Compound & Symmetry & Case & Functional & Remark & Result \\
\hline
wurtzite ZnO co-doped with Li (8.33% of cation sites) and Ga (8.33% of cation sites) & - & stress-free, one Zn$_{40}$Li$_{4}$Ga$_{4}$O$_{48}$ SQS, homogeneous ferroelectric reversal along the path through the layered-hexagonal nonpolar reference & HSE06 on r2SCAN+rVV10 geometries & not checked against measurements & switching barrier 92.6 meV per formula unit \\
elementary step HCO* + * → CH* + O* on Co(0001) & - & - & rev-vdW-DF2 & not checked against measurements & reaction energy (each species adsorbed separately) -0.82 eV \\
(110)-oriented silicon in which every top surface atom carries one F atom & - & etch step (*Si)(*SiF)2SiF + HF(g) → (*Si)(*SiF)SiF2 + *SiHF (HF breaking the Si-Si chain bond), 1.25 nm² supercell & HSE06-D3(BJ)//r2SCAN+rVV10 & not checked against measurements & adsorption energy before reaction (negative if bound) -0.18 eV; reaction energy (from the separated reactants to the product) -0.13 eV \\
short-circuited W(110)/wurtzite AlN(0001)/W(110) capacitor & - & 8-cation-layer monodomain film, abrupt interfaces, body-centered cubic tungsten strained to match & PBEsol with a finer k-mesh on r2SCAN+rVV10 geometries & the same calculation in HSE06 missed its lab check & electron barrier (interface that the polarization points away from) 1.71 eV; electron barrier (interface that the polarization points toward) 2.46 eV; hole barrier (interface that the polarization points away from) 2.53 eV; hole barrier (interface that the polarization points toward) 1.78 eV \\
P–O bond cleavage in PO(OH)$_{2}$-OPO(OH)$_{2}$ (a cluster model of phosphosilicate glass) by HF in aqueous solution & - & 3 extra explicit H2O, [etchant] = 1 M, associative pathway & PBE0-D3(BJ)/SMD//B3LYP-D4 & this method missed its lab check & Gibbs energy barrier at 25 °C (largest rise from the reactants or any minimum reached first) 89.0 kJ/mol; log10 of the Eyring rate per bond in s⁻¹ (25 °C, 1 mol/L of etchant) -2.8 \\
antipolar Pbca-HfO$_{2}$ with 12.5% of the host cations replaced by tellurium & - & cell and ions relaxed to zero stress, single Hf$_{28}$Te$_{4}$O$_{64}$ SQS cell & r2SCAN+rVV10 & - & volume per cation site 33.65 Å³ \\
a regular Hf-O bond near the interface of amorphous HfO2 on amorphous InGaZnO4 & - & 2.4 Å into the amorphous HfO2 from interface 1, total charge 0, reaction: among the atoms of Hf-O + H2, a step that breaks O-H, Hf-H, Hf-O, Hf-H, Hf-O, Hf-O, Hf-O and Hf-O and forms Zn-O, O-Hf, O-H, Hf-O, Hf-O, Hf-O and O-H & r2SCAN meta-GGA & one path at one site in one model; an end point may not be fully relaxed; not checked against measurements & energy of the initial state relative to the neutral site alone and H2 in the gas 1.33 eV \\
orthorhombic Pca2₁ ZrO$_{2}$ & - & (011) film, equibiaxial strain +2%, single domain, long axis labelled 1, polarization axis labelled 3 with its sense taken from the fluorite parent & r2SCAN meta-GGA & not checked against measurements & piezoelectric constant d33,f of a clamped film (along its normal) -3.21 pm/V \\
one Zn atom on suspended single-layer 1H-WSe$_{2}$ with two adjacent Se2 double vacancies, each an empty column & - & - & RPBE on r2SCAN+rVV10 geometries & not checked against measurements & barrier to pass through the sheet from where it lands 1.27 eV \\
gas-phase electron-impact dissociative ionization GeFCl + e⁻ → Cl⁺ + GeF + 2e⁻ & - & - & B2GP-PLYP-D3(BJ)//ωB97X-D3(BJ) & not checked against measurements & thermochemical threshold energy at 0 K 17.08 eV \\
clean NiAl(110) & - & reaction Hf(NMe2)4 → Hf(NMe2)3* + NMe2* (Hf(NMe2)4 = tetrakis(dimethylamido)hafnium), surface cell area 0.92 nm², p = 10 Pa & transition-state theory on optB88-vdW//r2SCAN+rVV10 & r2SCAN+rVV10 missed its lab check on sticking probabilities; crowded by its periodic images; the product can fall back, so it assumes a further step that takes 1 s; the saddle may be that of another motion & log10 of the net rate per site in s⁻¹, ignoring competing reactions (150 °C) -9.5; log10 of the net rate per site in s⁻¹, ignoring competing reactions (250 °C) -7.7; log10 of the net rate per site in s⁻¹, ignoring competing reactions (350 °C) -7.9; log10 of the net rate per site in s⁻¹, ignoring competing reactions (450 °C) -9.5 \\
Bi at an Ta site in a-Ta$_{2}$N & - & mean of the per-site values & PBEsol on r2SCAN geometries & not checked against measurements; a learned potential made the glass & substitution energy (against bulk Bi and bulk Ta) 3.22 eV \\
non-crystalline Si$_{3}$N$_{4}$ with 4.3 surface NH$_{2}$ and 4.3 surface NH per square nanometer & - & reaction [C2H3O2]* + MoO2(acac)2 → acac* + [C2H3O2]MoO2(acac) (MoO2(acac)2 = bis(acetylacetonato)dioxomolybdenum) at a full inhibitor layer of acetic acid (bound by AcOH + NH2* → C2H3O2* + NH3; 4.3 per nm²), less one molecule per cell,, 1.16 nm² surface unit cell & r2SCAN+rVV10 & not checked against measurements; its edge-sharing tetrahedra may be unusually reactive; one patch of a glass that a learned potential made; the slab has a lower form & reaction energy (from the separated reactants to the separated products) 0.58 eV \\
one Ag atom on free-standing graphene with a single C vacancy, at 6% biaxial tension & - & - & RPBE on r2SCAN+rVV10 geometries & not checked against measurements; leaving the opening costs more & barrier to pass through the sheet from where it lands 1.48 eV \\
amorphous Ga$_{2}$O$_{3}$ containing an H_i defect & - & charge state -1, H bonded to two Ga atoms (1.65 and 1.80 Å), closest O 2.23 Å away from H & r2SCAN meta-GGA & a learned potential made the glass; this method's wavenumbers just missed their lab check & highest harmonic wavenumber of H 1733 cm-1; Bader charge of H -0.47 e \\
reaction TiF* + H* → Ti* + HF* on Si-terminated C49-TiSi2(021) (axes a < c < b) & - & - & RPBE//rev-vdW-DF2 & this method puts whole depositions too far uphill & reaction energy (each species adsorbed separately) 2.27 eV \\
AlSb & F-43m & S on Sb's site, with the pure elements as reservoirs & r2SCAN+rVV10 with HSE06 band edges & not checked against measurements & formation energy with Fermi level in mid gap -0.42 eV; most stable charge with Fermi level in mid gap 1 e \\
formation of CH* and C* from CHC* on the Mo/N-terminated (001) facet of β-phase Mo$_{2}$N & - & - & harmonic transition-state theory on r2SCAN+rVV10//rev-vdW-DF2 & the same calculation in rev-vdW-DF2 missed its lab check on barriers; the saddle has no imaginary mode on a rigid slab; a much lower path may exist & log10 of the forward rate constant in s⁻¹ (200 °C) -4.9; log10 of the forward rate constant in s⁻¹ (300 °C) -1.8; log10 of the forward rate constant in s⁻¹ (400 °C) 0.3; log10 of the backward rate constant in s⁻¹ (300 °C, per site at unit coverages) -12.3 \\
indium zinc oxide (amorphous, 1 In per 1 Zn) & - & O atom (neighbours Zn at 1.87 Å (which has 4 O), Zn at 2.00 Å (4 O), In at 2.23 Å (5 O), In at 2.40 Å (6 O)), pristine, quenched model 1, 1 eV broadening, energies calibrated against the measured ZnO peak & LAK with a full core hole on r2SCAN geometries & such values missed their lab check; a learned potential made the glass & onset of the O K-edge absorption (where the cross-section reaches 0.25 Mb) 531.71 eV; centroid of the O K-edge absorption (over 528 to 548 eV) 538.49 eV; peak energy of the O K-edge absorption (1st of 5 peaks) 533.1 eV; peak energy of the O K-edge absorption (2nd of 5 peaks) 534.5 eV; peak energy of the O K-edge absorption (3rd of 5 peaks) 536.9 eV; peak energy of the O K-edge absorption (4th of 5 peaks) 541.0 eV \\
the gas-phase reaction AlH2(Me-amd) → AlH + HMe-amd & - & HMe-amd: N,N'-dimethylacetamidine, Me-amd: N,N'-dimethylacetamidinate & transition-state theory on ωB97M-V//PBE0-D3(BJ) with Lindemann falloff & this method missed its lab check on main-group rates; the saddle lies below the separated products; a bond opens before this saddle, over an unknown barrier & log10 of an upper bound on the rate constant in s⁻¹ (300 °C, in 100 Pa of N2) -11.5 \\
formation of [Pb(OH)$_{3}$]⁻ from aqueous [Pb(OH)$_{2}$(H$_{2}$O)$_{2}$] with release of H$_{2}$O and H⁺ & - & - & PBE0-D3(BJ)/SMD//B3LYP-D4 with no outer waters and a literature proton hydration energy & the same calculation in ωB97M-V/SMD missed its lab check; the method's mean absolute error on like measurements is 4.1 log units & pKa at 25 °C 13.6 \\
the reaction CH2CCHCH* → CH2CCHC* + H* on Ir(111) & - & - & RPBE//rev-vdW-DF2 & - & activation barrier from the adsorbed reactant 0.52 eV \\
thermal ALD of Rh on Rh(211) using Rh(CH$_{2}$CHCH$_{2}$)$_{3}$ and H$_{2}$O & - & doses: 10 Pa for 2 s then 100 Pa for 10 s, with 5 s purges & a mean-field microkinetic model on r2SCAN+rVV10//rev-vdW-DF2 (worse than guessing on published processes) & this model missed its lab check; every site acts as a step edge in the model; the precursor already loosens a ligand as it lands; the model has no sink for the precursor's carbon, so any that stays limits growth; the slab's lower magnetic state isn't used & lowest temperature of the ALD window (scanned from 50 to 400 °C) 225 °C \\
surface-hydroxylated (-111)-oriented monoclinic HfO$_{2}$ carrying 2.3 terminally bound and 2.3 bridged OH per nm² & - & (dimethylamino)trimethylsilane adsorbed, 1.31 nm² surface unit cell & transition-state theory on HSE06-D3(BJ)//r2SCAN+rVV10 & not checked against measurements & Arrhenius activation energy of molecular desorption (250 °C) 1.18 eV; log10 of the rate constant of molecular desorption in s⁻¹ (150 °C) 5.8; log10 of the rate constant of molecular desorption in s⁻¹ (250 °C) 8.5; log10 of the rate constant of molecular desorption in s⁻¹ (350 °C) 10.3; log10 of the rate constant of molecular desorption in s⁻¹ (450 °C) 11.6 \\